Simulation summary

* KBiO2 (space group R-3m): MACE-MPA-0 (machine-learned potential) minimum optical phonon frequency ω_min at the Γ point (imaginary modes negative) -74.96 cm-1
* IrLi3N (space group Pm-3m): SevenNet-0 (machine-learned potential) minimum optical phonon frequency ω_min at the Γ point (imaginary modes negative) 124.6 cm-1
* AgCl (space group P63mc): GFN1-xTB (tight binding) minimum optical phonon frequency ω_min at the Γ point (imaginary modes negative) 30.24 cm-1
* GeZr3O8 (space group C222), on the lattice of HfZr3O8: PBE minimum optical phonon frequency ω_min at the Γ point (imaginary modes negative) 115.1 cm-1
* Co3Pt2W5 (space group P4/mmm): MACE-MPA-0 (machine-learned potential) minimum optical phonon frequency ω_min at the Γ point (imaginary modes negative) 46.91 cm-1
* Al2As2InSb (space group Cm): MACE-MPA-0+D3(BJ) (machine-learned potential) minimum optical phonon frequency ω_min at the Γ point (imaginary modes negative) 58.20 cm-1
* spinel Al2S4Zn: PBE minimum optical phonon frequency ω_min at the Γ point (imaginary modes negative) 120.2 cm-1, relative permittivity εr (electronic contribution, averaged over directions) 6.390, n∞ (orientational average) 2.528, signed birefringence (nε − nω) 0.000
* InS, sheet: PBEsol minimum optical phonon frequency ω_min at the Γ point (imaginary modes negative) 41.10 cm-1
* ordered AlP0.5As0.25Sb0.25 (space group Pmm2), at 6 GPa: PBE minimum optical phonon frequency ω_min at the Γ point (imaginary modes negative) 62.31 cm-1
* BrPW, two-dimensional structure: PET-OMat-S (machine-learned potential) minimum optical phonon frequency ω_min at the Γ point (imaginary modes negative) 136.0 cm-1
* dhcp Pd, +3% biaxial strain in the (0001) plane, other dimensions held: PBE minimum optical phonon frequency ω_min at the Γ point (imaginary modes negative) 49.13 cm-1
* CrFe2Hf (space group P4/mmm), -3.6% uniaxial strain along [001]: r2SCAN minimum optical phonon frequency ω_min at the Γ point (imaginary modes negative) 114.8 cm-1